Task: estimate the HSE06 result for Cs2NaLi2Br5 in P-1 (remark: doubtful: it includes the strain energy of another functional's geometry).
Answer: total-energy difference E − E(ordered C2/m) 30.00 meV/atom

Q: What does HSE06 give for Ag2Sb2MnSe6 in C2/c, No. 15 (remark: doubtful: it includes the strain energy of another functional's geometry)?
A: The total-energy difference E − E(ordered C2/m) is 15.03 meV/atom.

Task: estimate the WC result for PbSnTe2 in P-1, No. 2 (P-1 ordering) (remark: doubtful: it includes the strain energy of another functional's geometry).
Answer: total-energy difference E − E(ordered C2/m) 0.875 meV/atom

Task: estimate the HSE06+D3 result for ZrICl in P1 (Cm order).
Answer: total-energy difference E − E(ordered C2/m) 32.01 meV/atom

Q: What does HSE06 give for WSn2S4Se2 in P1, No. 1 (P1 ordering) (remark: doubtful: it includes the strain energy of another functional's geometry)?
A: The total-energy difference E − E(ordered C2/m) is -96.74 meV/atom.

Task: estimate the r²SCAN result for SrCa2In2As4 in P-1, No. 2 (P-1 ordering) (remark: doubtful: it includes the strain energy of another functional's geometry).
Answer: total-energy difference E − E(ordered C2/m) -1.723 meV/atom

Q: What does TM give for Sr2ZrPbO6 in Pmna?
A: The total-energy difference E − E(ordered C2/m) is 3.090 meV/atom.

Q: What does r²SCAN+D3(BJ) give for HfSnSe4 in P-1 (P-1 order with 58% unlike pairs)?
A: The total-energy difference E − E(ordered C2/m) is -10.33 meV/atom.

Task: estimate the BEEF-vdW result for V2MoSe6 in P1, No. 1 (P1 ordering) (remark: doubtful: it includes the strain energy of another functional's geometry).
Answer: total-energy difference E − E(ordered C2/m) 4.560 meV/atom

Task: estimate the PET-OMat-S (machine-learned potential) result for PbMgSe2 in R-3m, No. 166 (P-1 ordering, 50% unlike pairs).
Answer: total-energy difference E − E(ordered C2/m) -23.87 meV/atom

Task: estimate the AM05 result for YPtSiGe in Cm (remark: doubtful: it includes the strain energy of another functional's geometry).
Answer: total-energy difference E − E(ordered C2/m) 5.730 meV/atom

Q: What does MACE-MPA-0 (machine-learned potential) give for ScICl in P1 (P1 order) (remark: doubtful: it includes the strain energy of another functional's geometry)?
A: The total-energy difference E − E(ordered C2/m) is -4.144 meV/atom.

Q: What does HSE06 give for Li2TaO3 in C2/m, No. 12 (Imm2 ordering) (remark: doubtful: it includes the strain energy of another functional's geometry)?
A: The total-energy difference E − E(ordered C2/m) is 14.14 meV/atom.

Task: estimate the PBEsol result for ordered Sn0.5Ge0.5Se in C2, No. 5.
Answer: total-energy difference E − E(ordered C2/m) 1.415 meV/atom

Q: What does SevenNet-l3i5+D3(BJ) (machine-learned potential) give for Hf2ZrSnS8 in P1, No. 1 (P1 ordering)?
A: The total-energy difference E − E(ordered C2/m) is 0.382 meV/atom.

Task: estimate the PBEsol result for Y2SnTe4 in P1, No. 1 (P1 ordering).
Answer: total-energy difference E − E(ordered C2/m) -1.477 meV/atom